Computed values

amorphous Si$_3$N$_4$ with surface densities of 4.3 NH$_2$ and 4.3 NH per nm², bis(cyclopentadienyl)ruthenium adsorbed on a full inhibitor layer of acetic acid (bound by AcOH + NH2* → C2H3O2* + NH3; 4.3 per nm²), less one molecule per cell,, supercell area 1.16 nm², p$_{gas}$ = 10 Pa by transition-state theory on r2SCAN+rVV10 (remark: not checked against measurements; one patch of a glass that a learned potential made; the slab has a lower form; with estimated vibrations) → lg θ$_{eq}$ for molecular adsorption at 250 °C, with no reactions considered -5.0
amorphous TiO2 with 4.1 OH per nm², tricarbonyl(trimethylenemethane)ruthenium adsorbed on a full inhibitor layer of trimethoxy(propyl)silane (bound by Si(nPr)(OMe)3 + H* → SiC5H13O2* + CH4O; 2.0 per nm²), 1.46 nm² cell, gas at 10 Pa by transition-state theory on optB88-vdW//r2SCAN+rVV10 (remark: not checked against measurements; one patch of a glass that a learned potential made; with estimated vibrations) → lg θ$_{eq}$ for molecular adsorption at 250 °C, with no reactions considered -6.1
methylated a-SiO$_2$ (SiOCH model) with 2.8 Si-CH$_3$ and 1.4 OH per nm², bis(tert-butylimido)bis(dimethylamido)molybdenum adsorbed, supercell area 1.45 nm², p$_{gas}$ = 10 Pa by transition-state theory on HSE06-D3(BJ)//r2SCAN+rVV10 (remark: not checked against measurements; one patch of a glass that a learned potential made; the slab may have a lower form) → lg θ$_{eq}$ for molecular adsorption at 250 °C, with no reactions considered -5.9
amorphous HfO2 with 6.7 OH per nm², tetrakis(tert-butoxo)hafnium adsorbed on a full inhibitor layer of acetic acid (bound by AcOH + OH* → C2H3O2* + H2O; 6.7 per nm²), 1.19 nm² cell, gas at 10 Pa by transition-state theory on optB88-vdW//r2SCAN+rVV10 (remark: not checked against measurements; crowded by its periodic images; one patch of a glass that a learned potential made; with estimated vibrations) → lg θ$_{eq}$ for molecular adsorption at 250 °C, with no reactions considered -5.8